Within r2SCAN, monoclinic Sr-Ca-Mg-Ag compound SrCaMg5Ag [Pm] (remark: doubtful: the cell and its end members may not have kept one structure) is found to have a mixing enthalpy with respect to Pmm2 SrCaAg6 and Pmm2 SrCaMg6 of -24.20 meV/atom.